Computed values

According to r2SCAN, Ir3Se8 (R-3, rhombohedral) has a least unscreened plasma energy over polarisations of 1.12 eV, a lowest plasmon of 22.09 eV and a width of hyperbolic range of 0.20 eV.

At the r2SCAN level, the 193Ir Mössbauer spectrum of IrPt3Zn4 (P4/mmm) shows a quadrupole splitting (Ir) of 1.80 mm/s, a field gradient Vzz (Ir) of 11.6 ×10²¹ V/m² and a field gradient's asymmetry (Ir) of 0.00.

According to r2SCAN, YSc2IrO8 (Cmmm) has a field gradient Vzz (Ir) of -14.0 ×10²¹ V/m², a field gradient's asymmetry (Ir) of 0.07, a quadrupole coupling size (Ir) of 276 MHz and a highest NQR line (Ir) of 138 MHz.

At the r2SCAN+rVV10 level, C2Y3 (P-3m1, trigonal) shows a magnetic moment of 0.00 μB per atom.

At the r2SCAN level, Ca6N3Se (P2_1/m, monoclinic) shows a nearest neighbours (Ca–N) of 2.35 Å and a nearest neighbours (Ca–Se) of 3.00 Å.

At the r2SCAN+rVV10 level, F5O2Rh (C2/m, monoclinic) shows a plasma frequency of 0.97 eV, a rms Fermi velocity of 0.78 ×10⁵ m/s, a resistivity times mean free path of 43.0 ×10⁻¹⁶ Ω m², a lowest plasma frequency of 0.59 eV, a highest plasma frequency of 1.36 eV and a resistivity times mean free path along best axis of 24.5 ×10⁻¹⁶ Ω m².

According to r2SCAN with spin–orbit coupling, Sc3MgCo8 (R3m) has a magnetic anisotropy constant of 0.051 MJ/m³ and a magnetic anisotropy energy of 0.0065 meV per magnetic atom.

At the r2SCAN level, iridium-193 Mössbauer spectra of Ge7Ir2La3 (Cmmm, orthorhombic) shows a quadrupole splitting (Ir) of -0.91 mm/s, a field gradient Vzz (Ir) of -5.89 ×10²¹ V/m² and a field gradient's asymmetry (Ir) of 0.15.

At the r2SCAN level, AuBaSn2 (C2/c, monoclinic) shows a quadrupole coupling size (Au) of 143 MHz and a highest NQR line (Au) of 75.1 MHz.

At the r2SCAN level, gold-197 Mössbauer spectra of AuIn3Sr4 (P4/mmm, tetragonal) shows a quadrupole splitting (Au) of -0.50 mm/s, a field gradient Vzz (Au) of -4.69 ×10²¹ V/m² and a field gradient's asymmetry (Au) of 0.00.

At the r2SCAN+rVV10 with HSE06 band edges level, Pmn21 Cu2ZnSiS4(010) on Fm-3m PbS(111) (remark: this method missed its lab check) shows a conduction offset (film less substrate) of 0.72 eV.

At the r2SCAN level, Ta2Co2Zn (P4/mbm) (remark: The state that began with all its spins parallel has moments of quite other sizes, and lies 27 meV per spin above this order in r2SCAN, which is far less than in the model. So its spins don't follow the model, and none of these values can be relied on) shows a Curie Weiss temperature of -163 K, a magnon bandwidth of 587 meV, a fastest magnon speed of 190 km/s and a slowest magnon speed of 64 km/s.

According to r2SCAN, Al3Ir4Sc (P4/mmm, tetragonal) has a field gradient Vzz (Ir) of -3.17 ×10²¹ V/m² and a field gradient's asymmetry (Ir) of 0.31.

According to HSE06 with spin–orbit coupling, copper indium sulfide (R3m, rhombohedral) has a undoped Seebeck coefficient with scattering by density of states (300 K) of -96 μV/K, a undoped Seebeck coefficient with scattering by density of states (600 K) of -83 μV/K and a undoped Seebeck coefficient with scattering by density of states (900 K) of -79 μV/K.

At the r2SCAN level, the 193Ir Mössbauer spectrum of Sc4NiIrCu2 (R-3m) shows a quadrupole splitting (Ir) of -0.31 mm/s, a field gradient Vzz (Ir) of -2.01 ×10²¹ V/m² and a field gradient's asymmetry (Ir) of 0.00.

According to r2SCAN with spin–orbit coupling, Cu2Ni15Sr2 (R-3m, rhombohedral) has an orbital moments (spins along c, Sr) of -0.002 μB and an orbital moments (spins along a, Sr) of -0.001 μB.